B2H6/hydroxylated β-Ga2O3(010) with terminal and bridging OH coverages of 5.8 and 5.8 nm⁻² respectively, non-dissociative adsorption, θ = 0.73 nm⁻² by ωB97M-V//r2SCAN+rVV10 (remark: not checked against measurements) => adsorption energy (negative if bound) -0.44 eV
H2 adsorbed on bare rutile TiO2(110), coverage 0.87 per nm², intact by r2SCAN+rVV10 (remark: depends on the slab's thickness) => adsorption energy (negative if bound) -0.20 eV
Ta(NtBu)(NEt2)3 adsorbed on fluorinated rutile SnO2(110), with 4.7 terminal F and 4.7 bridging F per nm², non-dissociative adsorption, θ = 0.58 nm⁻² by rev-vdW-DF2//r2SCAN+rVV10 (remark: not checked against measurements; the gap nearly closes, so it's sensitive to the cell and method; depends on the slab's thickness) => adsorption energy (negative if bound) -2.79 eV
MoF5 adsorbed on Si-precovered Mo(110) with 10.7 Si atoms per nm², cell cross-section 1.12 nm^2 by optB88-vdW//rev-vdW-DF2 (remark: the same calculation in rev-vdW-DF2 missed its lab check on clean surfaces; a ligand has nearly left the adsorbed molecule) => adsorption energy (negative if bound) -2.55 eV
CoCp(CO)2 adsorbed on bare bixbyite In2O3(111), coverage 0.56 per nm², intact by RPBE-D3//r2SCAN+rVV10 (remark: not checked against measurements) => adsorption energy (negative if bound) -0.95 eV
SiH4* on Ni/Si-terminated NiSi(111) bearing 1.9 pre-adsorbed 1-dimethylamino-2-propoxide (dmap) ligands per nm², 1.54 nm² cell, dmap: 1-dimethylamino-2-propoxide by rev-vdW-DF2 (remark: this method missed its lab check on clean surfaces; an adsorbed state may be short-lived; the layer has a lower arrangement that the search missed) => adsorption energy (negative if bound) -0.41 eV
Rh(EtCp)(chd) adsorbed on Rh(211) precovered with 11.2 H per nm², 1.78 nm² cell, chd: 1,3-cyclohexadiene by optB88-vdW//rev-vdW-DF2 (remark: the same calculation in rev-vdW-DF2 missed its lab check on clean surfaces) => adsorption energy (negative if bound) -2.70 eV
CoCl2 adsorbed on the Si-terminated CoSi2(111) surface pre-covered by 10.8 H nm⁻², cell cross-section 1.12 nm^2 by r2SCAN+rVV10//rev-vdW-DF2 (remark: the same calculation in rev-vdW-DF2 missed its lab check on clean surfaces) => adsorption energy (negative if bound) -2.98 eV, change in adsorption energy from the clean surface (positive if weaker) 0.01 eV
Si2H6 adsorbed on Ru/Si-terminated CsCl-type RuSi(110) precovered with 3.1 PF3 per nm², cell cross-section 0.97 nm^2 by r2SCAN+rVV10//rev-vdW-DF2 (remark: the same calculation in rev-vdW-DF2 missed its lab check on clean surfaces; an adsorbate has partly split; it may split as it lands) => adsorption energy (negative if bound) -2.56 eV, change in adsorption energy from the clean surface (positive if weaker) 0.58 eV
O3* on dmpd-precovered Ru(0001) (1.3 dmpd/nm²), 1.59 nm² cell, dmpd: 2,4-dimethylpentadienyl by rev-vdW-DF2 (remark: this method missed its lab check on clean surfaces; includes a transfer of charge that depends on the cell, and is probably overstated; an adsorbed state may be short-lived; only a state on top of the layer, and a chemisorbed one may have been missed; it may split as it lands) => adsorption energy (negative if bound) -0.91 eV
CH3 adsorbed on the C2H5-precovered Al-terminated Al3Ta(110) surface (2.9 C2H5/nm²), cell cross-section 1.4 nm^2 by RPBE//rev-vdW-DF2 (remark: the same calculation in rev-vdW-DF2 missed its lab check on clean surfaces) => adsorption energy (negative if bound) -1.58 eV, change in adsorption energy from the clean surface (positive if weaker) 0.21 eV
MeOH adsorbed on bare Si(111), with adatoms and rest atoms (2×2), non-dissociative adsorption, θ = 0.65 nm⁻² by RPBE-D3//r2SCAN+rVV10 (remark: the same calculation in r2SCAN+rVV10 missed its lab check) => adsorption energy (negative if bound) -0.31 eV
AlH(CH3)2 on hfac-precovered (2.2 nm⁻²) Al-terminated θ-CuAl2(001), 1.83 nm² cell, hfac: hexafluoroacetylacetonate by RPBE//rev-vdW-DF2 (remark: the same calculation in rev-vdW-DF2 missed its lab check on clean surfaces; the layer rearranges into a lower form than its reference; the search may have missed a lower arrangement of the layer) => adsorption energy (negative if bound) -0.34 eV
iPrOH adsorbed on bare GaN(10-10), non-dissociative adsorption, θ = 1.01 nm⁻² by ωB97M-V//r2SCAN+rVV10 (remark: not checked against measurements; at best metastable, as a reacted form is lower in r2SCAN+rVV10) => adsorption energy (negative if bound) -1.78 eV
ZnEt2 adsorbed on bare tetragonal SrTiO3(001), SrO-ended, non-dissociative adsorption, θ = 0.83 nm⁻² by rev-vdW-DF2//r2SCAN+rVV10 (remark: not checked against measurements; the real surface's reconstruction is left out) => adsorption energy (negative if bound) -1.19 eV
N2H4 adsorbed on Ir(211) precovered with 1.6 (MeCp) per nm², 1.82 nm² cell by RPBE//rev-vdW-DF2 (remark: the same calculation in rev-vdW-DF2 missed its lab check on clean surfaces) => adsorption energy (negative if bound) -0.73 eV
Mo(C6H6)2 adsorbed on (112)-oriented, Si-terminated tetragonal MoSi2 after predeposition of 15.7 Si atoms per nm², cell cross-section 1.65 nm^2 by RPBE//rev-vdW-DF2 (remark: the same calculation in rev-vdW-DF2 missed its lab check on clean surfaces; the search may have missed a lower arrangement of the layer; the layer is metastable) => adsorption energy (negative if bound) -0.07 eV
NbF5 adsorbed on Si-terminated NbSi2(10-12) precovered with 13.7 Si per nm², 1.53 nm² cell by optB88-vdW//rev-vdW-DF2 (remark: the same calculation in rev-vdW-DF2 missed its lab check on clean surfaces; a ligand has nearly left the adsorbed molecule; the layer has a lower arrangement that the search missed) => adsorption energy (negative if bound) -0.96 eV, change in adsorption energy from the clean surface (positive if weaker) -0.18 eV
Hdmap adsorbed on Al/Cu-terminated η2-CuAl(001) (axes b < c < a), Hdmap: 1-dimethylamino-2-propanol by RPBE//rev-vdW-DF2 (remark: the same calculation in rev-vdW-DF2 missed its lab check) => adsorption energy (negative if bound) -0.24 eV, formation energy (against CH4(g), H2O(g), NH3(g) and H2(g)) 5.39 eV
ZrCl4 on Co(0001)-(1×1)-H with H in fcc hollow sites, non-dissociative adsorption, θ = 1.19 nm⁻² by rev-vdW-DF2 (remark: not checked against measurements) => adsorption energy (negative if bound) -0.41 eV
ZnEt2 adsorbed on bare zinc-blende ZnS(110), non-dissociative adsorption, θ = 0.82 nm⁻² by r2SCAN+rVV10 (remark: this method missed its lab check) => adsorption energy (negative if bound) -1.09 eV
EtOH adsorbed on GaAs(100)-(2×2), ending in As-S pairs, non-dissociative adsorption, θ = 0.78 nm⁻² by r2SCAN+rVV10 (remark: not checked against measurements) => adsorption energy (negative if bound) -0.61 eV
AlH(CH3)2 adsorbed on Al-terminated RuAl(100) precovered with 1.9 chd per nm², 1.61 nm² cell, chd: 1,3-cyclohexadiene by optB88-vdW//rev-vdW-DF2 (remark: the same calculation in rev-vdW-DF2 missed its lab check on clean surfaces) => adsorption energy (negative if bound) -2.07 eV
MgCp2 adsorbed on amorphous SiO2 with 4.1 OH per nm², non-dissociative adsorption, θ = 0.69 nm⁻² by HSE06-D3//r2SCAN+rVV10 (remark: the same calculation in r2SCAN+rVV10 missed its lab check; partly dissociated, with a bond stretched by over 18%; one small patch, and a learned potential made the glass; the surface is metastable, as it has a lower form) => adsorption energy (negative if bound) -1.19 eV
SiH2Cl2 adsorbed on bare amorphous Al2O3, coverage 0.90 per nm², intact by RPBE-D3//r2SCAN+rVV10 (remark: not checked against measurements; one small patch, and a learned potential made the glass; at best metastable, as a reacted form is lower in r2SCAN+rVV10) => adsorption energy (negative if bound) -0.56 eV
SiBr3CH3 on Si-terminated ZrSi2(021) (cell axes c < a < b) by r2SCAN+rVV10//rev-vdW-DF2 (remark: the same calculation in rev-vdW-DF2 missed its lab check) => adsorption energy (negative if bound) -0.51 eV, formation energy (against CH4(g), SiH4(g), HBr(g) and H2(g)) -2.86 eV
CH2NH adsorbed on Al-terminated NiAl(100) by RPBE//rev-vdW-DF2 (remark: the same calculation in rev-vdW-DF2 missed its lab check) => adsorption energy (negative if bound) -2.14 eV, formation energy (against CH4(g), NH3(g) and H2(g)) 0.32 eV
SiHCl3 adsorbed on Si-terminated MnP-type RhSi(011) (axes b < a < c) precovered with 7.6 Cl per nm², 1.58 nm² cell by r2SCAN+rVV10//rev-vdW-DF2 (remark: the same calculation in rev-vdW-DF2 missed its lab check on clean surfaces) => adsorption energy (negative if bound) -0.35 eV
Ti(NMe2)4 adsorbed on Si0.5Ge0.5(100), with OH on each dimer's Si and H on its Ge, on alternate sides of the row, non-dissociative adsorption, θ = 0.82 nm⁻² by ωB97M-V//r2SCAN+rVV10 (remark: not checked against measurements; one random arrangement of the alloy) => adsorption energy (negative if bound) -1.03 eV
aniline adsorbed on AlN(10-10), with one F on each top Al and one H on each top N, non-dissociative adsorption, θ = 1.08 nm⁻² by ωB97M-V//r2SCAN+rVV10 (remark: not checked against measurements) => adsorption energy (negative if bound) -0.91 eV
WBr5 on tetragonal WSi2(112), Si-terminated, precovered with CH3 (4.8 nm⁻²), cell cross-section 1.24 nm^2 by rev-vdW-DF2 (remark: this method missed its lab check on clean surfaces; the surface itself rearranges; the layer rearranges into a higher form than its reference, and a lower one may exist) => adsorption energy (negative if bound) -0.76 eV, change in adsorption energy from the clean surface (positive if weaker) 2.66 eV
Al(C2H5)Cl2 surface species on a Ni2Al3(10-11) slab with aluminum termination by r2SCAN+rVV10//rev-vdW-DF2 (remark: the same calculation in rev-vdW-DF2 missed its lab check) => adsorption energy (negative if bound) -2.51 eV, formation energy (against Al(s), CH4(g), HCl(g) and H2(g)) -3.18 eV